First-principles data

formula; space group; system; functional; remark; result
V3W6Cr2; -; (110) film, about 8 Å thick (on the ordered crystal's own axes), with Mo for the outermost Cr; HISS; -; theoretical energy gap 0.00 eV
InSb; -; titanium substituting for indium (Ti_In), 1 in 16; r²SCAN; doubtful; energy of substitution 0.75 eV
BaVS3; -; (110) film, about 11 Å thick, with Te for the outermost S; GGA-PBEsol; -; electron work function 3.92 eV
BaCdOS; P63mc; (11-20) surface, 6.3 Å film; HSE06; -; theoretical energy gap 3.10 eV
RbLiCrO4; P31c; neutral Cr vacancy, 42-atom cell, from the pure elements; r²SCAN; doubtful; energy of formation 14.94 eV
MoCoSi; F-43m; (110) surface, 7.8 Å film; LDA; -; ionization energy 4.78 eV
Au6Ag2Ge; Cmmm; neutral silver-on-gold antisite (Ag_Au) (next to 2 Ag, 7 Au and 2 Ge), 27-atom cell, from the pure elements; GGA-PBEsol; doubtful: the cells may differ in a second way, such as a distortion that only some of them made, so their differences needn't come from the stated change; energy of formation -0.08 eV
CaMgGe; Pnma; (001) surface, 12.4 Å film; HSEsol+SOC; -; CBM depth below vacuum 2.32 eV
Fe2P2O7; -; (010)-oriented film, about 12 Å thick, with Co for the outermost Fe; GGA-PBEsol; -; largest local spin magnetic moment μ_spin 3.508 Bohr magnetons
V4GaC2; Cmcm; Cd substituting for Ga, 1 in 6; r²SCAN; -; energy of substitution 1.94 eV
In2Ga2Se3Te; -; neutral vacant selenium site (Va_Se) (site 2 of 3) in a sheet, 32-atom cell; vdW-DF2; doubtful; CBM depth below vacuum 4.85 eV
CsYCdBr6; P312; neutral native bromine interstitial (Br_i), 27-atom cell, from the pure elements; LDA; doubtful: it includes the strain energy of another functional's geometry; energy of formation 0.16 eV
ScInZnSe3; Cmcm; (110) surface, 11.2 Å film; HSE06; -; "mean nearest-neighbour distance 2.572 Å; extent of the slab's atomic coordinates along the surface normal 10.53 Å; closest atom–atom distance 2.325 Å"
CrNi4; I4/m; (110) surface, 3.9 Å film; GGA-PBEsol; -; DOS near E_F (about ±0.2 eV) 1.882 states/eV per atom
HfZr4Se7Te3; P3m1; -; r2SCAN+D3(BJ)+SOC; -; DOS near E_F (about ±0.4 eV) 0.209 states/eV per atom
Rb2LiCoCl6; P-3m1; (11-20) surface, 13.7 Å film; r2SCAN+rVV10; -; ionization energy 6.48 eV